First-principles data

formula	case	theory	¹³C hyperfine tensor eigenvalue with the smallest absolute value [MHz]	principal ¹³C hyperfine coupling constant of intermediate magnitude [MHz]	largest-magnitude principal component of the carbon-13 HFC tensor [MHz]	core spin-polarisation contribution to the ¹³C Fermi contact term [MHz]
diamond (C)	substitutional Hf atom (HfC), charge +1, spin 1/2, about Cs symmetry, nucleus: C with 4 C at 1.51 to 1.55 Å, 2.22 Å from the atom with the most spin, mean of 2 alike	DFT-HSE06	21.8	21.9	36.0	-4.39